Calculations on cyclo-[CH2CH2CH2CH2CHCH] on Si-terminated Mo5Si3(110) with rev-vdW-DF2 yield a vibrational zero-point energy change accompanying adsorption of 0.02 eV, an adsorbate net charge from Bader charge analysis of -1.15 e, a ΔΦ_ads at an area of 1.01 nm² per adsorbate of -0.72 eV and a wavenumber of the stiffest harmonic adsorbate mode of 2969 cm^-1. With rev-vdW-DF2, we obtain for Hacac adsorbed on Al-terminated RuAl(100) (Hacac: acetylacetone (enol)) (remark: some starts fell apart, so it may be short-lived) a vibrational zero-point energy change accompanying adsorption of 0.02 eV, an adsorbate net charge from Bader charge analysis of -1.73 e, a ΔΦ_ads at an area of 1.07 nm² per adsorbate of 0.01 eV and a wavenumber of the stiffest harmonic adsorbate mode of 3059 cm^-1. Calculations on Al/Ni-terminated NiAl(110) with adsorbed CH3NCH2 with rev-vdW-DF2 yield a vibrational zero-point energy change accompanying adsorption of 0.05 eV, an adsorbate net charge from Bader charge analysis of -1.10 e, a ΔΦ_ads at an area of 0.94 nm² per adsorbate of -0.51 eV and a wavenumber of the stiffest harmonic adsorbate mode of 2981 cm^-1. Calculations on SiF2 on Si-terminated tetragonal MoSi2(112) with rev-vdW-DF2 yield a vibrational zero-point energy change accompanying adsorption of 0.06 eV, an adsorbate net charge from Bader charge analysis of -0.04 e, a ΔΦ_ads at an area of 1.24 nm² per adsorbate of 0.37 eV and a wavenumber of the stiffest harmonic adsorbate mode of 837 cm^-1. Calculations on CH3C(CH2)OH on the Si-terminated (111) surface of CoSi2 with rev-vdW-DF2 yield a vibrational zero-point energy change accompanying adsorption of 0.01 eV, an adsorbate net charge from Bader charge analysis of 0.00 e, a ΔΦ_ads at an area of 1.12 nm² per adsorbate of -0.91 eV and a wavenumber of the stiffest harmonic adsorbate mode of 3090 cm^-1. With rev-vdW-DF2, we obtain for SiCl2 on Si-terminated tetragonal WSi2(112) a vibrational zero-point energy change accompanying adsorption of 0.05 eV, an adsorbate net charge from Bader charge analysis of -0.10 e, a ΔΦ_ads at an area of 1.24 nm² per adsorbate of 0.30 eV and a wavenumber of the stiffest harmonic adsorbate mode of 510 cm^-1. With rev-vdW-DF2, we obtain for Al/Co-terminated CoAl(110) with adsorbed Al(CH3)Cl2 (remark: some starts fell apart, so it may be short-lived) a vibrational zero-point energy change accompanying adsorption of 0 eV, an adsorbate net charge from Bader charge analysis of -0.12 e, a ΔΦ_ads at an area of 0.91 nm² per adsorbate of 0.25 eV and a wavenumber of the stiffest harmonic adsorbate mode of 3009 cm^-1. With rev-vdW-DF2, we obtain for SiF4 adsorbed on Si-terminated TiSi2(111) (Strukturbericht C54) a vibrational zero-point energy change accompanying adsorption of 0.02 eV, an adsorbate net charge from Bader charge analysis of -0.05 e, a ΔΦ_ads at an area of 1.36 nm² per adsorbate of -0.01 eV and a wavenumber of the stiffest harmonic adsorbate mode of 982 cm^-1.